crystal & symmetry & system & theory & remark & result & measured \\
\hline
calcium selenite (CaSeO3) & P21/c & (100) slab & DFT-r2SCAN & - & E_vac − E_VBM 6.26 eV & - \\
tetragonal strontium bismuth tantalum oxide (105) & - & - & DFT-r2SCAN & - & E_vac − E_VBM 6.53 eV & - \\
Ba4AsBr5 & Immm & - & DFT-HSE06 & - & computed minimum direct band gap 2.24 eV; computed electronic band gap E_g with SOC included 2.19 eV & - \\
TlGa32Al15O72 & P3 & - & DFT-r2SCAN & - & magnetic moment per atom 0.00 μB/atom & - \\
La3BeInS7 & P63 & - & DFT-r2SCAN & - & V/N 23.3 A^3/atom & - \\
SrCa7Mg4O12 & P3m1 & - & revTPSS & - & V/N 12.6 A^3/atom & - \\
Cd2Sn2SbAs3 & C2 & - & r²SCAN+rVV10 & - & V/N 29.5 A^3/atom & - \\
Zr3Sb & I-4 & - & DFT-r2SCAN & - & density ρ 7.07 g/cm3; cohesion energy 5.48 eV/atom; electronic DOS g(E_F) 0.597 per eV per atom & - \\
ordered In0.5Al0.5Sb & I-42d & - & r²SCAN+rVV10 & - & formation energy from the elements -0.22 eV/atom & - \\
ZrCoGa & P-62m & (11-21) surface & DFT-r2SCAN & on the ZrCo side of (11−21), next to Co and Zr & activation barrier E_a for H2(ads) dissociation calculated with the r2SCAN functional 0.05 eV; E_TS for H2 dissociation in r2SCAN -0.25 eV & - \\
CdInSbTe & Pmn21 & carriers: holes & HSE06 with spin-orbit coupling where it matters, averaged at 300 K, over all directions & - & average effective mass of holes with the HSE06 hybrid functional 0.33 m₀ & - \\
carbon dioxide (CO2) & P42/mnm & - & r²SCAN+rVV10 & - & density ρ 1.81 g/cm3; energy relative to competing phases 9 meV/atom; cohesion energy 5.84 eV/atom & CO2 (solid, Pa-3): density 1595.2 kg/m³ (173.15 K, solid at equilibrium with its vapour) \\
CaGe2O5 & P-1 & - & G0W0 with spin-orbit coupling & - & computed band gap 5.48 eV & - \\
HfNbC2 & P4/mmm & - & DFT-r2SCAN & - & shear modulus μ 209 GPa; Young's modulus E 501 GPa & - \\
Ti4WIr3 & Im-3m & - & DFT-r2SCAN & the magnetic order is undecided & magnetic moment per atom 0.05 μB/atom & - \\
Ba2SrMoO6 & P21/c & - & DFT-r2SCAN & - & density ρ 5.83 g/cm3; energy relative to competing phases -16 meV/atom; cohesion energy 5.72 eV/atom & - \\
VRh2Be (211) & Fm-3m & - & DFT-r2SCAN & - & electron work function 4.32 eV & - \\
Ti2WPd & P4/mmm & - & DFT-r2SCAN & - & formation energy from the elements -0.35 eV/atom & - \\
TaBe8Sn7As16 & I-4 & (112) surface & DFT-r2SCAN & - & surface energy σ 0.84 J/m² & - \\
V2GaN MAX phase & - & - & r²SCAN+rVV10 & - & density ρ 6.68 g/cm3; energy relative to competing phases 8 meV/atom; cohesion energy 5.33 eV/atom; electronic DOS g(E_F) 0.69 per eV per atom & - \\
Cd15AuO8Te8 & P1 & - & DFT-r2SCAN & - & density ρ 6.58 g/cm3; energy relative to competing phases 170 meV/atom; cohesion energy 2.60 eV/atom & - \\
CuTiTe2 & P21/m & - & DFT-r2SCAN & - & density ρ 6.48 g/cm3; cohesion energy 3.87 eV/atom; electronic DOS g(E_F) 0.19 per eV per atom & - \\
CdZnSe2 & P-4m2 & - & r²SCAN+rVV10 & - & density ρ 5.52 g/cm3; energy relative to competing phases 14 meV/atom; cohesion energy 2.87 eV/atom & - \\
CaMg7Zn56O64 & Cm & - & DFT-r2SCAN & - & V/N 11.9 A^3/atom & - \\